Computed values

amorphous As2Se3, reaction Se-Se + H2 → Se-H + H-Se of one molecule with one Se-Se bond, at one 2.36 Å bond picked as typical, with the attacked Se bonded to 1 Se and 1 As, and the leaving Se to 1 Se and 1 As at an angle of 97° to the bond
functional: rev-vdW-DF2 on r²SCAN+rVV10 geometries
remark: not checked against measurements; a learned potential made the glass
pre-reaction complex (PRC) formation energy from the free gas molecule and the empty glass host: 0.58 eV

borophosphosilicate glass (BPSG) with 3 B and 2 P atoms per 14 Si atoms (Si$_{28}$B$_{6}$P$_{4}$O$_{75}$ cell), reaction Si-O + H2S → Si-SH + H-O of one molecule with one Si-O bond, at one 1.6 Å bond selected for low product energy, attacked Si coordinated by 4 O, leaving O by 1 B and 1 Si, Si–O–B angle 140°
functional: r²SCAN+rVV10
remark: not checked against measurements; the glass is a bond-switching model
pre-reaction complex (PRC) formation energy from the free gas molecule and the empty glass host: -0.39 eV

a-SiO_x with x = 1.75 (simulation cell: Si$_{40}$O$_{70}$), reaction Si-Si + HBr → Si-Br + H-Si of one molecule with one Si-Si bond, one bond of length 2.3 Å picked for a low product, attacked Si linked to 3 O and 1 Si, leaving Si linked to 3 O and 1 Si making 110°, 110° and 111° with the bond
functional: r²SCAN on r²SCAN+rVV10 geometries
remark: not checked against measurements; the glass is a bond-switching model
pre-reaction complex (PRC) formation energy from the free gas molecule and the empty glass host: 1.46 eV

organosilicate glass (SiCOH) with CH2 as a quarter of its bridges (modelled as Si32C16O48H32), reaction Si-C + H2S → Si-SH + H-C of one molecule with one Si-C bond, at one 1.85 Å bond picked as typical, with the attacked Si bonded to 2 O and 2 C, and the leaving C to 2 H and 2 Si at angles of 110°, 110° and 111° to the bond
functional: PBE0-D3(BJ) on r²SCAN+rVV10 geometries
remark: not checked against measurements; the glass is a bond-switching model
pre-reaction complex (PRC) formation energy from the free gas molecule and the empty glass host: -0.62 eV

non-crystalline SiCN hydrogenated to 21 at.% H (cell formula Si$_{46}$N$_{32}$C$_{26}$H$_{28}$), reaction Si-H + HCl → Si-Cl + H2 of one molecule with one Si-H bond, scissile bond 1.49 Å, one site picked for a low-lying TS, Si reaction center bound to 1 H and 3 C, departing H bound to 1 Si
functional: PBE0-D3(BJ) on r²SCAN+rVV10 geometries
remark: not checked against measurements; the glass is a bond-switching model; this glass's gap and easiest reactions may be those of defects
pre-reaction complex (PRC) formation energy from the free gas molecule and the empty glass host: -0.31 eV

glassy phosphosilicate network of composition Si$_{32}$P$_{4}$O$_{74}$ with 0.125 P atoms per Si, reaction Si-O + H2S → Si-SH + H-O of one molecule with one Si-O bond, scission of one 1.63 Å bond chosen for its low-energy product, with 4 O around the attacked silicon and 2 Si subtending 137° at the leaving oxygen
functional: PBE0-D3(BJ) on r²SCAN+rVV10 geometries
remark: not checked against measurements; the glass is a bond-switching model
pre-reaction complex (PRC) formation energy from the free gas molecule and the empty glass host: -0.48 eV

amorphous-phase GeS$_{2}$, reaction S-S + H2O → S-OH + H-S of one molecule with one S-S bond, one bond chosen as typical (2.05 Å), attacked S coordinated by 1 S and 1 Ge, leaving S by 1 S and 1 Ge, angle to the bond 101°
functional: rev-vdW-DF2 on r²SCAN+rVV10 geometries
remark: not checked against measurements; a learned potential made the glass
pre-reaction complex (PRC) formation energy from the free gas molecule and the empty glass host: -0.31 eV

amorphous-phase Si$_{2}$N$_{2}$O, reaction Si-O + H2S → Si-SH + H-O of one molecule with one Si-O bond, one 1.63 Å bond screened for low saddle-point and product energies, nearest neighbours 3 O plus 1 N for the attacked Si and 2 Si for the leaving O, whose bond angle is 120°
functional: r²SCAN+rVV10
remark: not checked against measurements; a learned potential made the glass
pre-reaction complex (PRC) formation energy from the free gas molecule and the empty glass host: 0.06 eV

hydrogenated a-SiC containing 42 atom % H (Si$_{40}$C$_{44}$H$_{60}$ supercell), reaction Si-Si + H2S → Si-SH + H-Si of one molecule with one Si-Si bond, at a representative 2.39 Å Si–Si bond, attacked Si coordinated by 1 H, 2 C and 1 Si, leaving Si by 2 C and 2 Si at 95°, 115° and 130° to the bond
functional: r²SCAN on r²SCAN+rVV10 geometries
remark: not checked against measurements; the glass is a bond-switching model
pre-reaction complex (PRC) formation energy from the free gas molecule and the empty glass host: 0.69 eV

amorphous HfO2, reaction Hf-O + H2S → Hf-SH + H-O of one molecule with one Hf-O bond, at one 2.01 Å bond picked as typical, with the attacked Hf bonded to 5 O, and the leaving O to 3 Hf at angles of 104° and 137° to the bond
functional: r²SCAN+rVV10
remark: not checked against measurements; a learned potential made the glass; other bonds change too; the search is unsure in glasses with a metal
pre-reaction complex (PRC) formation energy from the free gas molecule and the empty glass host: 4.65 eV

porous low-k organosilicate glass (SiCOH) with two methyl groups per three Si atoms (simulated as Si$_{27}$C$_{18}$O$_{45}$H$_{54}$), reaction Si-O + H2S → Si-SH + H-O of one molecule with one Si-O bond, for one representative 1.61 Å Si–O bond, attacked Si coordinated by 4 O, leaving O by 2 Si, Si–O–Si angle 149°
functional: PBE0-D3(BJ) on r²SCAN+rVV10 geometries
remark: not checked against measurements; the glass is a bond-switching model
pre-reaction complex (PRC) formation energy from the free gas molecule and the empty glass host: -0.44 eV